[DFT-r2SCAN] amorphous InGaZnO4 of low density (5.24 g/cm³), O atom (neighbours Zn at 1.82 Å (which has 3 O), Ga at 1.88 Å (4 O), Zn at 1.90 Å (4 O); 2.99 Å from the defect) at an O vacancy (charge 0; the missing O was bonded to 2 Ga and 1 Zn; nearest metals Ga at 1.6 Å, Ga at 1.7 Å, Zn at 2.6 Å, Ga at 3.3 Å and Zn at 3.5 Å) (remark: such values missed their lab check; a learned potential made the glass): C_Q(¹⁷O) = 5.61 MHz, EFG tensor asymmetry = 0.34